Calculated properties

Crystal & Space group & System & Method & Remark & Result \\
\hline
H⁺ release from aqueous [Fe(C₄H₅O₆)(H₂O)₄]⁺ with elimination of H₂O to form dissolved [Fe(C₄H₄O₆)(H₂O)₃] & - & ligand, in any protonation state: L-tartrate & ωB97M-V/SMD//B3LYP-D4 with 12 explicit outer waters & this method missed its lab check; the method's mean absolute error on like measurements is 1.6 log units & pKa value at 25 °C 1.6; standard Gibbs free energy change for the reaction at 25 °C 9.1 kJ/mol \\
Hf(CH3)2Cp adsorbed on Hf/N-terminated HfN(100) & - & - & RPBE//rev-vdW-DF2 & the same calculation in rev-vdW-DF2 missed its lab check & E_form (ref. Hf(s), CH₄(g), H₂(g)) 6.53 eV \\
the aqueous cleavage of the In-P bond of In(OH)2(H2O)-PH2 (a cluster model of InP) by OH⁻ & - & 2 further explicit waters, etchant at 1 mol/L, an alternative to the lowest path found, hydrolysis & ωB97M-V/C-PCM//B3LYP-D4 & this method missed its lab check; the vibrations don't confirm a saddle; the metal has fewer neighbors than in many solids, so may react far more easily than its film; the metal may hold too few waters; ωB97M-V's barriers on metals are below measured ones & activation free energy at 25 °C (largest rise from the reactants or any earlier minimum) 138.0 kJ/mol \\
clean rutile SnO₂ (110) surface & - & ordered monolayer of the phosphonic acid C8H19O3P (R-PO(OH)2 → RPO3H* + H*, R = octyl, H* on a surface anion), 2.33 molecules/nm², 1 per cell & rev-vdW-DF2 & not checked against measurements; sensitive to the slab's thickness; protons moved, so the layer isn't quite the equation's product & energy change per molecule on reaction of the gas with the uncoated surface (negative if energy is released) -4.21 eV; area-normalized reaction energy with respect to the uncoated substrate and the vapor (negative values favorable) -9.8 eV/nm² \\
cubic indium(III) phosphide & F4̄3m & nearest-neighbor Be_{In}–Sn_{In} pair, charge 0, atom: Sn with 4 P at 2.53 to 2.55 Å, part of the defect & HSE06 ΔSCF on r²SCAN geometries & such values missed their lab check, which had only other elements; one k-point can split like atoms by about 0.3 eV & Sn 3d core-level shift with respect to Sn_In in the +1 charge state -0.29 eV \\
H_fcc/Ru(0001) at θ_H = 1 & - & C atom (in a molecule with no bond to the surface; bonded to 2 C and S) of intact adsorbed PhSH, surface concentration Γ = 0.99 nm⁻² & RPBE ΔSCF on r²SCAN+rVV10 geometries & not checked against measurements; a charge-transfer final state, so the main line may lie higher & core-level C 1s binding-energy shift (relative to C bonded to 2 C and S in gaseous PhSH, after adding the adsorbate-free surface's work function) -1.16 eV \\
splitting of chemisorbed SiBr₃CH₃ into adsorbed SiBr₂CH₃ and a bromine adatom on Si-terminated Mo₅Si₃(110) & - & - & rev-vdW-DF2 & this method missed its lab check; an adsorbed state has a lower form, perhaps behind a barrier; DFT didn't follow the whole path & activation barrier relative to the adsorbed reactant 0.36 eV \\
rearranged form of bare β-Si3N4(0001) & - & one impact of a neutral 15 eV Ar atom, incident along the normal, aimed at a point 0.1 Å from the middle of the widest gap between the top atoms, on a line that passes 0.24 Å from N 1.7 Å below the top and 1.54 Å from Si 1.9 Å below the top, slab at 0 K, depths below the host's highest atom, negative above it & r²SCAN molecular dynamics & one trajectory, not a mean & nearest-neighbor distance of the projectile at t = 1.3 fs 3.41 Å; nearest-neighbor distance of the projectile at t = 8.9 fs 2.77 Å; nearest-neighbor distance of the projectile at t = 16.8 fs 2.17 Å; nearest-neighbor distance of the projectile at t = 24.1 fs 1.90 Å; nearest-neighbor distance of the projectile at t = 28.2 fs 1.98 Å; nearest-neighbor distance of the projectile at t = 64.9 fs 2.26 Å \\
MgAl2O4 spinel & Fd-3m & W on Al's site & DD-RSH-CAM & - & q_max (stable charge states) 3 e \\
antipolar orthorhombic (Pbca) Hf0.5Zr0.5O2 with Sr on 3.12% of the cation sites and W on 3.12% of the cation sites & - & stress-free, one quasi-random Hf15Zr15SrWO64 cell & r²SCAN+rVV10 & not checked against measurements & energy difference from the polar Pca2_1 phase, E − E(Pca2_1) -18.3 meV per formula unit \\
α-AlF3(11-20) & - & reaction Al* + 3 F* + 2 HNMe2(g) → Al vacancy + AlF(NMe2)2(g) + 2 HF(g) at a top Al atom (originally bonded to 5 F), 1.39 nm² cell & RPBE//r²SCAN+rVV10 & r2SCAN+rVV10 missed its lab check on which materials etch & energy of the overall reaction per atom removed 4.34 eV \\
H₂O₂ on aminated m-HfO₂(001) with 3.8 nm⁻² of bridging NH₂ and 3.8 nm⁻² of bridging OH & - & 0.95 intact molecules per nm² & r²SCAN+rVV10 & not checked against measurements; the surface is metastable, as it has a lower form & binding energy to the surface (negative if bound) -1.11 eV \\
the gas-phase abstraction Co(tmeda)Cl2 + OH → Co(CH3N(CH2)CH2CH2N(CH3)CH3)Cl2 + H2O & - & tmeda: tetramethylethylenediamine & PW6B95-D3(BJ)//ωB97X-D3(BJ) & the same calculation in ωB97M-V missed its lab check on transition metals' reaction enthalpies; spin-contaminated & enthalpy of reaction at 298 K -137.5 kJ/mol \\
Si vacancy near the interface of nitridated SiO₂ with the polar faces of 4H-SiC & - & 3.8 Å into the 4H-SiC from interface 2, the C face, (000-1), of 4H-SiC against nitrided SiO2, at a site bonded to 4 C & HISS & one site in one model; the defect moves or rebonds away from this site; its rebonding leaves an atom further out short of a bond; the same calculation in HSE06 missed its lab check & U_eff = E(q+1) + E(q−1) − 2E(q) at q = +1 1.19 eV; U_eff = E(q+1) + E(q−1) − 2E(q) at q = 0 -0.67 eV \\
step NH₃* + I* -> NH₂* + HI* over Al-terminated D0₂₃ ZrAl₃(110) & - & - & optB88-vdW//rev-vdW-DF2 & the same calculation in rev-vdW-DF2 missed its lab check & activation energy Ea (reference: reactants adsorbed separately) 1.89 eV \\
elementary step SiH₂I₂* → SiH₂I* + I* on the Si termination of NbSi₂(101̄2) at 16.3 nm⁻² F precoverage & - & lateral cell area: 1.53 nm² & rev-vdW-DF2 & this method missed its lab check on clean surfaces' barriers; the surface itself rearranges; it may split as it lands; the layer has a lower arrangement that the search missed; the layer rearranges into a higher form than its reference, and a lower one may exist; may include a further rebuilding of the surface; only an estimate, as no saddle converged & activation barrier relative to the adsorbed reactant 2.35 eV \\
β-ZrF₄(100) with one extra ZrF₄ unit & - & reaction Zr(OiPr)3* + F* + iPrOH(g) → Zr(OiPr)4* + HF(g) at the added Zr atom (originally bonded to 6 F), A = 1.54 nm² per surface cell & RPBE//r²SCAN+rVV10 & not checked against measurements; a state may be metastable & ligand uptake energy (negative = exothermic) 0.44 eV \\
acetylacetone (enol) adsorbed on bare Ge(111), with adatoms and rest atoms (2×2) & - & 0.60 intact molecules per nm² & r²SCAN+rVV10 & - & surface deformation energy 0.61 eV; energy cost of distorting the adsorbate from its free geometry to its adsorbed geometry 1.94 eV; interaction energy between the distorted adsorbate and distorted surface -3.25 eV; Ec^nl contribution to E_ads -0.43 eV \\
2H-WS2 (P63/mmc) with Os on 4.17% of the W sites (7.7×10²⁰ cm⁻³) & - & bulk layered crystal, periodic array of neutral dopants, at the undoped r2SCAN+rVV10 lattice, site symmetry mm2, no spin-orbit coupling & r²SCAN on r²SCAN+rVV10 geometries & not checked against measurements & change in energy on doping of the fourth-lowest level of the split conduction band edge 0.029 eV; relative spectral weight of the fourth-lowest level of the split CB edge 18 %; shift on doping of the fifth-lowest level into which the conduction band edge splits 0.332 eV; spectral weight of the fifth-lowest level into which the conduction band edge splits 9 % \\
isolated Bi adatom at a close-packed step edge of Ta(110) & - & - & GGA-PBEsol & the same calculation in r2SCAN+rVV10 missed its lab check on metal adatoms & E_ads at the step foot (vs. free atom, negative = bound) -5.130 eV \\
reaction Rh(EtCp)(cod)* → Rh(cyclo[CH2CH2CHCHCH2CHCHCH])(EtCp)* + H* on Rh(111) precovered with 5.7 CO per nm² & - & 1.57 nm² cell, cod: 1,5-cyclooctadiene & optB88-vdW//rev-vdW-DF2 & the same calculation in rev-vdW-DF2 missed its lab check on clean surfaces' barriers; the barrier may be too high, as the path starts above the reactants' lowest state & activation barrier relative to the adsorbed reactant 0.89 eV; transition-state destabilisation relative to the clean surface, both energies referenced to the gas (positive = less stable) -0.87 eV \\
amorphous InGaZnO4 with 6.9 OH per nm² & - & loss peak (mostly the O-H stretch of weakly hydrogen-bonded OH bonded to Ga and In) in the infrared difference spectrum (after less before, reacting groups only, field normal to the surface, 20 cm-1 line width) of the step O-Si(SiCl3)Cl2* + H2O → O-Si(SiCl3)Cl(OH)* + HCl (earlier: Si2Cl6 binds at O-H and loses Cl as HCl; SiCl3 = trichlorosilyl), 1.2 nm² cell & r²SCAN+rVV10 & such values missed their lab check in r2SCAN+rVV10; one small patch, and a learned potential made the glass; the product may have lower forms & harmonic frequency 3708 cm^-1 \\
rutile germanium oxide & - & nearest-neighbor Sb_{Ge}–V_{O} pair, energetically preferred configuration in each charge state & DD-r²SCAN & not checked against measurements & relaxation volume ΔV_rel of the +1 charge state, Fermi energy at the valence band edge 6.6 Å^3; trace of the relaxation volume tensor for q = +1, EF at the CBM 15.0 Å^3; dΔE_f/dε for (001) in-plane biaxial strain (positive in tension), q = +1, εF = 0 at the VBM -182 meV/%; strain derivative of the defect formation energy under uniaxial tension along [100], charge state +1, Fermi level at the VBM -48 meV/% \\
the gas-phase ligand exchange SnHCl3 + BH3 → SnH2Cl2 + BH2Cl & - & - & transition-state theory with Eckart tunneling on ωB97M-V//ωB97X-D3(BJ) & not checked against measurements; overstated, as the saddle lies below the reactants & log10 rate constant (cm3 molecule-1 s-1, 100 °C, high-P limit) -14.3; log10 rate constant (cm3 molecule-1 s-1, 200 °C, high-P limit) -14.0; log10 rate constant (cm3 molecule-1 s-1, 300 °C, high-P limit) -13.9; log10 rate constant (cm3 molecule-1 s-1, 400 °C, high-P limit) -13.7 \\
aqueous acid attack by H₃O⁺ on cluster-modeled SiO₂ (Si(OSiH₃)F₂-OSiH₃) with hydrolytic Si-O bond rupture & - & no further explicit solvent waters, etchant at 1 M, associative pathway & PBE0-D3(BJ)/SMD//B3LYP-D4 & this method missed its lab check; a structure keeps a stray imaginary mode; with so few waters the separated reactants lie too high, so the etchant seems too reactive & reactant-complex free energy at 25 °C, referenced to the free reactants 27.6 kJ/mol \\
amorphous In-Ga-Zn oxide (In:Ga:Zn = 10:1:1) & - & O atom (neighbours In at 2.08 Å (which has 3 O), In at 2.12 Å (5 O), In at 2.26 Å (5 O), In at 2.52 Å (6 O); 2.87 Å from the defect) at an O vacancy (charge 0; the missing O was bonded to 4 In; nearest metals In at 1.4 Å, In at 2.1 Å, In at 2.2 Å, In at 2.5 Å and In at 3.8 Å), 1 eV broadening, energy scale calibrated to ZnO's measured peak & LAK with a full core hole on r²SCAN geometries & not checked against measurements; a learned potential made the glass; it may ionize in a larger cell & maximum cross-section σ_max of the 1st of 3 O K-edge absorption peaks 0.77 Mb; O K-edge XAS intensity at the top of peak 2 of 3 (as a cross section) 0.95 Mb; maximum cross-section of the 3rd of 3 peaks in the O K-edge absorption spectrum 0.66 Mb \\
unmodified RuAl (110) surface & - & ordered monolayer of the phosphonic acid C11H25O3P (R-PO(OH)2 → RPO3H* + ½ H2, R = undecyl), 3.19 molecules/nm², 2 per cell & optB88-vdW on rev-vdW-DF2 geometries & not checked against measurements; r2SCAN+rVV10's magnetism here may be an artefact & energy change per molecule on reaction of the gas with the uncoated surface (negative if energy is released) -3.27 eV \\
entrance-channel complex of the gas-phase MoF₅ + CH₃OH → Mo(CH₃O)F₄ + HF protolysis & - & spin-1/2 state & ωB97M-V//ωB97X-D3(BJ) & not checked against measurements & enthalpy relative to the separated reactants at 298 K -102.0 kJ/mol \\
the reaction Ir(C2H4)2(Cp)* → Ir(C2H4)2* + (Cp)* on Ir(111) precovered with 1.9 (Cp) per nm² & - & 1.61 nm² cell & optB88-vdW//rev-vdW-DF2 & the same calculation in rev-vdW-DF2 missed its lab check on clean surfaces' barriers; the layer has a lower arrangement that the search missed; the path may rise further; only an estimate, as no saddle converged & activation barrier relative to the adsorbed reactant 0.97 eV \\
bare CoSi2(111), ending in a Si-Co-Si trilayer & - & ordered monolayer of the amine C12H27N (R-NH2 → RNH2*, R = dodecyl) & optB88-vdW on rev-vdW-DF2 geometries & not checked against measurements; a small difference, which magnifies errors; at one density or more, not every molecule is bonded to the surface & differential reaction energy per molecule from 3.28 to 4.10 molecules/nm² (negative = favorable) -1.8 eV; differential reaction energy per molecule from 4.10 to 5.47 molecules/nm² (negative = favorable) 0.6 eV \\
Sb in place of one Sc atom 4.8 Å below the Sc-terminated ScSi(010) surface & - & axes c < a < b & r²SCAN+rVV10 on rescaled rev-vdW-DF2 geometries & the same calculation in rev-vdW-DF2 missed its lab check on pure metals & formation energy of substitutional Sb at the Sc site relative to SbH₃(g) − 3/2 H₂(g) and Sc(s) 2.21 eV \\
reactant complex of the gas-phase ligand exchange Ti(CH3)2Cp2 + AlCl3 → Ti(CH3)2CpCl + AlCpCl2 & - & multiplicity = 1 & PBE0-D3(BJ)//ωB97X-D3(BJ) & not checked against measurements & enthalpy relative to the separated reactants at 298 K -102.5 kJ/mol \\